Simulation summary

gas-phase reaction ReI → Re + I | ωB97M-V//PBE0-D3(BJ) (remark: a ground state's spin is unsure) | bond strength as the dissociation enthalpy at T = 298 K: 164.4 kJ mol⁻¹ | reaction Gibbs free energy at 298 K and 1 bar: 140 kJ mol⁻¹ | reaction Gibbs free energy at 500 K and 1 bar: 123 kJ mol⁻¹ | reaction Gibbs free energy at 700 K and 1 bar: 106 kJ mol⁻¹
gas-phase reaction Ni(CO)3 → Ni(CO)2 + CO | r2SCAN-D4//PBE0-D3(BJ) (remark: this method missed its lab check) | bond strength as the dissociation enthalpy at T = 298 K: 167.1 kJ mol⁻¹
gas-phase reaction AlMe3(CO) → AlMe3 + CO | PBE0-D3(BJ) (remark: this method missed its lab check) | bond strength as the dissociation enthalpy at T = 298 K: 36.0 kJ mol⁻¹ | entropy of reaction, ΔS_rxn (T = 298 K, P = 1 bar): 142 J/(mol K)
gas-phase reaction YBr2 → YBr + Br | r2SCAN-D4//PBE0-D3(BJ) (remark: not checked against measurements) | bond strength as the dissociation enthalpy at T = 298 K: 438.5 kJ mol⁻¹
gas-phase reaction BMe2Cl → BMe2 + Cl | PBE0-D3(BJ) (remark: not checked against measurements) | bond strength as the dissociation enthalpy at T = 298 K: 513.8 kJ mol⁻¹ | entropy of reaction, ΔS_rxn (T = 298 K, P = 1 bar): 142 J/(mol K)
gas-phase reaction CF3 → CF2 + F | r2SCAN-D4//PBE0-D3(BJ) | bond strength as the dissociation enthalpy at T = 298 K: 387.6 kJ mol⁻¹
gas-phase reaction Ag(OH) → Ag + OH | ωB97M-V//PBE0-D3(BJ) (remark: not checked against measurements) | bond strength as the dissociation enthalpy at T = 298 K: 243.2 kJ mol⁻¹ | reaction Gibbs free energy at 298 K and 1 bar: 213 kJ mol⁻¹ | reaction Gibbs free energy at 500 K and 1 bar: 192 kJ mol⁻¹ | reaction Gibbs free energy at 700 K and 1 bar: 170 kJ mol⁻¹
gas-phase reaction Al(tBu)3 → Al(tBu)2 + tBu | CCSD(T)//PBE0-D3(BJ) (remark: not checked against measurements) | bond strength as the dissociation enthalpy at T = 298 K: 281.2 kJ mol⁻¹
gas-phase reaction Li(OMe) → Li + OMe | CCSD(T)//PBE0-D3(BJ) (remark: not checked against measurements) | bond strength as the dissociation enthalpy at T = 298 K: 378.0 kJ mol⁻¹
gas-phase reaction VCl3(NH2) → VCl3 + NH2 | PBE0-D3(BJ) (remark: not checked against measurements) | bond strength as the dissociation enthalpy at T = 298 K: 276.1 kJ mol⁻¹ | entropy of reaction, ΔS_rxn (T = 298 K, P = 1 bar): 151 J/(mol K)
the gas-phase reaction HfH2 → HfH + H | r2SCAN-D4//PBE0-D3(BJ) (remark: not checked against measurements; spin-orbit coupling is treated only roughly) | bond strength as the dissociation enthalpy at T = 298 K: 301.8 kJ mol⁻¹
gas-phase reaction Y(nacnac)3 → Y(nacnac)2 + nacnac, nacnac: N,N'-dimethyl-2,4-pentanediiminato | ωB97M-V//PBE0-D3(BJ) (remark: not checked against measurements; the functionals disagree widely) | bond strength as the dissociation enthalpy at T = 298 K: 490.7 kJ mol⁻¹ | reaction Gibbs free energy at 298 K and 1 bar: 421 kJ mol⁻¹ | reaction Gibbs free energy at 500 K and 1 bar: 373 kJ mol⁻¹ | reaction Gibbs free energy at 700 K and 1 bar: 327 kJ mol⁻¹
gas-phase reaction SiCl(OH)3 → SiCl(OH)2 + OH | ωB97M(2)//PBE0-D3(BJ) (remark: not checked against measurements) | bond strength as the dissociation enthalpy at T = 298 K: 565.3 kJ mol⁻¹
gas-phase reaction GeH3Br → GeH2Br + H | ωB97M(2)//PBE0-D3(BJ) | bond strength as the dissociation enthalpy at T = 298 K: 347.5 kJ mol⁻¹
gas-phase reaction Ni(PMe3)3 → Ni(PMe3)2 + PMe3 | CCSD(T)//PBE0-D3(BJ) | bond strength as the dissociation enthalpy at T = 298 K: 139.1 kJ mol⁻¹
the gas-phase reaction GaCl(NH2)2 → Ga(NH2)2 + Cl | ωB97M(2)//PBE0-D3(BJ) (remark: not checked against measurements) | bond strength as the dissociation enthalpy at T = 298 K: 444.3 kJ mol⁻¹
the gas-phase reaction Si(OH)2 → Si(OH) + OH | r2SCAN-D4//PBE0-D3(BJ) (remark: not checked against measurements) | bond strength as the dissociation enthalpy at T = 298 K: 510.4 kJ mol⁻¹
the gas-phase reaction Lu(OEt)3 → Lu(OEt)2 + OEt | r2SCAN-D4//PBE0-D3(BJ) (remark: not checked against measurements) | bond strength as the dissociation enthalpy at T = 298 K: 419.5 kJ mol⁻¹
gas-phase reaction MoCp2H2 → MoCpH2 + Cp | PBE0-D3(BJ) (remark: not checked against measurements; a ground state's spin is unsure) | bond strength as the dissociation enthalpy at T = 298 K: 483.1 kJ mol⁻¹ | entropy of reaction, ΔS_rxn (T = 298 K, P = 1 bar): 260 J/(mol K)
gas-phase reaction B(NMe2)2(OH) → B(NMe2)(OH) + NMe2 | ωB97M(2)//PBE0-D3(BJ) (remark: not checked against measurements) | bond strength as the dissociation enthalpy at T = 298 K: 462.0 kJ mol⁻¹
gas-phase reaction SiH3(NEt2) → SiH2(NEt2) + H | ωB97M-V//PBE0-D3(BJ) | bond strength as the dissociation enthalpy at T = 298 K: 373.9 kJ mol⁻¹ | reaction Gibbs free energy at 298 K and 1 bar: 339 kJ mol⁻¹ | reaction Gibbs free energy at 500 K and 1 bar: 314 kJ mol⁻¹ | reaction Gibbs free energy at 700 K and 1 bar: 289 kJ mol⁻¹
gas-phase reaction GeH3(NMe2) → GeH3 + NMe2 | CCSD(T)//PBE0-D3(BJ) (remark: not checked against measurements) | bond strength as the dissociation enthalpy at T = 298 K: 302.7 kJ mol⁻¹
gas-phase reaction P(OH)2 → P(OH) + OH | PBE0-D3(BJ) (remark: not checked against measurements) | bond strength as the dissociation enthalpy at T = 298 K: 390.6 kJ mol⁻¹ | entropy of reaction, ΔS_rxn (T = 298 K, P = 1 bar): 134 J/(mol K)
gas-phase reaction Ti(NMe2)3(NEt2) → Ti(NMe2)2(NEt2) + NMe2 | CCSD(T)//PBE0-D3(BJ) (remark: not checked against measurements) | bond strength as the dissociation enthalpy at T = 298 K: 350.7 kJ mol⁻¹